rhombohedral As$_{4}$NaSr$_{3}$Ta in R3m by DFT-PBE -> theoretical density 4.72 g/cm3, decomposition energy ΔE$_{d}$ (compound minus competing phases) 111 meV per atom, cohesive energy per atom 3.67 eV/atom
hexagonal Cu$_{2}$Na$_{2}$SSe in P-6m2 by DFT-r2SCAN -> theoretical density 4.18 g/cm3, decomposition energy ΔE$_{d}$ (compound minus competing phases) 37 meV per atom, cohesive energy per atom 3.32 eV/atom
hexagonal PtTc in P-6m2 by DFT-r2SCAN -> theoretical density 16.65 g/cm3, cohesive energy per atom 6.04 eV/atom, density of states at the Fermi level 0.99 per eV per atom
orthorhombic CrMnO$_{6}$Sr$_{2}$ in Cmc2$_{1}$ by r2SCAN+U -> theoretical density 5.33 g/cm3, decomposition energy ΔE$_{d}$ (compound minus competing phases) 21 meV per atom
orthorhombic CsSe$_{5}$Ta in Cmc2$_{1}$ by r2SCAN+rVV10 -> theoretical density 4.38 g/cm3, decomposition energy ΔE$_{d}$ (compound minus competing phases) 188 meV per atom, cohesive energy per atom 3.89 eV/atom
tetragonal Be$_{4}$FMnN$_{4}$ in I-4 by r2SCAN+rVV10 -> theoretical density 3.39 g/cm3, decomposition energy ΔE$_{d}$ (compound minus competing phases) 130 meV per atom, cohesive energy per atom 5.18 eV/atom
hexagonal F$_{2}$OTh in P6$_{3}$/mmc by DFT-r2SCAN -> theoretical density 9.13 g/cm3, decomposition energy ΔE$_{d}$ (compound minus competing phases) -2 meV per atom, cohesive energy per atom 6.96 eV/atom; vs expt.: F2OTh (phase not stated): density = 9.1 g/cm³
rhombohedral Br$_{6}$MnMo in R3 by r2SCAN+U+rVV10 -> theoretical density 4.69 g/cm3, decomposition energy ΔE$_{d}$ (compound minus competing phases) 35 meV per atom, density of states at the Fermi level 0.76 per eV per atom
Cs3Sb3O8 in P-3m1 by DFT-r2SCAN -> theoretical density 5.12 g/cm3, decomposition energy ΔE$_{d}$ (compound minus competing phases) 183 meV per atom, cohesive energy per atom 3.82 eV/atom
tetragonal Ag$_{4}$Mg$_{2}$NdSm in P4/mmm by DFT-PBE -> theoretical density 7.10 g/cm3, decomposition energy ΔE$_{d}$ (compound minus competing phases) 1 meV per atom, density of states at the Fermi level 1.01 per eV per atom
hexagonal AuInLu in P-62m by DFT-r2SCAN -> theoretical density 12.37 g/cm3, decomposition energy ΔE$_{d}$ (compound minus competing phases) -59 meV per atom, cohesive energy per atom 4.18 eV/atom, density of states at the Fermi level 0.30 per eV per atom
WO2Cl in C2/m by DFT-r2SCAN -> theoretical density 5.76 g/cm3, decomposition energy ΔE$_{d}$ (compound minus competing phases) 121 meV per atom, cohesive energy per atom 5.53 eV/atom
hexagonal NiPY in P6$_{3}$/mmc by DFT-r2SCAN -> theoretical density 5.87 g/cm3, cohesive energy per atom 5.39 eV/atom, density of states at the Fermi level 0.47 per eV per atom
cubic Pb$_{2}$Pt in Fm-3m by r2SCAN+rVV10 -> theoretical density 13.38 g/cm3, cohesive energy per atom 4.31 eV/atom, density of states at the Fermi level 0.44 per eV per atom
trigonal NaScSe$_{2}$ in P-3m1 by DFT-r2SCAN -> theoretical density 4.04 g/cm3, cohesive energy per atom 4.36 eV/atom
tetragonal AlReSi in P4/nmm by DFT-r2SCAN -> theoretical density 9.89 g/cm3, decomposition energy ΔE$_{d}$ (compound minus competing phases) -126 meV per atom, cohesive energy per atom 5.79 eV/atom
orthorhombic BCuS$_{2}$ in Pna2$_{1}$ by DFT-r2SCAN -> theoretical density 4.08 g/cm3, decomposition energy ΔE$_{d}$ (compound minus competing phases) -12 meV per atom, cohesive energy per atom 4.43 eV/atom
tetragonal SbSr$_{2}$ in P4/nmm by DFT-r2SCAN -> theoretical density 4.40 g/cm3, decomposition energy ΔE$_{d}$ (compound minus competing phases) 65 meV per atom, cohesive energy per atom 3.06 eV/atom
triclinic OS$_{8}$ in P-1 by r2SCAN+D4 -> theoretical density 2.02 g/cm3, decomposition energy ΔE$_{d}$ (compound minus competing phases) 73 meV per atom; vs expt.: OS8 (Pca21): density = 2.13 g/cm³
monoclinic Br$_{7}$Ge$_{2}$Na$_{3}$ in C2/m by r2SCAN+rVV10 -> theoretical density 3.76 g/cm3, cohesive energy per atom 2.96 eV/atom
orthorhombic CeLa$_{2}$O$_{5}$ in Pnma by DFT-r2SCAN -> theoretical density 6.01 g/cm3, decomposition energy ΔE$_{d}$ (compound minus competing phases) 67 meV per atom, cohesive energy per atom 6.88 eV/atom
orthorhombic FeLiMnO$_{3}$ in C222$_{1}$ by DFT-r2SCAN -> theoretical density 3.99 g/cm3, decomposition energy ΔE$_{d}$ (compound minus competing phases) 11 meV per atom, cohesive energy per atom 4.92 eV/atom
HfWS in P4/nmm by r2SCAN+rVV10 -> theoretical density 12.59 g/cm3, decomposition energy ΔE$_{d}$ (compound minus competing phases) 223 meV per atom, cohesive energy per atom 6.99 eV/atom, density of states at the Fermi level 0.27 per eV per atom
Be7SiN6 in Pm by DFT-PBE -> theoretical density 2.84 g/cm3, decomposition energy ΔE$_{d}$ (compound minus competing phases) 46 meV per atom, cohesive energy per atom 5.50 eV/atom